optB86b-vdW gives the (110) RuZnB$_4$ surface in #25 (d$_{slab}$ = 9.8 Å) a density of states within about 0.2 eV of the Fermi level of 0.253 states/eV per atom.